Calculations on the TiMoCu2 (1 0 0) surface (Pmn2_1) (8.8 Å thin film) with PBE yield a work function Φ of 4.51 eV.
Calculations on the (010) surface of InAlSb2 (Cm) (5.7 Å film) with PBE yield a work function Φ of 4.34 eV.
With revPBE, we obtain for the MoPb2 (0001) surface (P6_422) (12.6 Å thin film) (remark: doubtful: the cell's symmetry or starting geometry may have kept it from a lower structure) a work function Φ of 3.68 eV.
With r2SCAN, we obtain for the (11-20) surface of Ge6SiC (P3m1) (5.7 Å film) a work function Φ of 4.87 eV.
Calculations on the CuAl2-type CrSb2 (1 0 1) surface (4.3 Å thin film) with PBE yield a work function Φ of 3.99 eV.
When Ru (hexagonal close packed, P63/mmc) is measured, the work function is 4.71 eV. With PBEsol, we obtain for the hexagonal close-packed Ru (11-20) surface (6.8 Å thin film) a work function Φ of 4.31 eV.
Calculations on a neutral S vacancy in a sheet of HfSSe (36-atom cell) with LDA (remark: doubtful) yield a work function Φ of 5.04 eV.
With PBE, we obtain for the CsCl-type RuAl (1 1 0) surface (6.3 Å thin film) a work function Φ of 4.70 eV.
As measured, NbSi2 (P6222) has a work function of 4.2 eV. With RPBE, we obtain for the (0001) surface of C40 NbSi2 (P6222) (4.4 Å film) a work function Φ of 4.22 eV.
With PBE, we obtain for the (10-11) surface of W6Cr7 (R-3m) (4.1 Å film) (remark: doubtful) a work function Φ of 4.34 eV.
Calculations on sulfur substituting for bromine (SBr) in a sheet of Y2C2IBr (1/4 substitution) with LDA (remark: doubtful) yield a work function Φ of 4.44 eV.
When NiSi (Pnma) is measured, the work function is 4.84 eV (approximate value). Calculations on the B31 NiSi (0 0 1) surface (11.3 Å thin film) with PBE yield a work function Φ of 4.46 eV.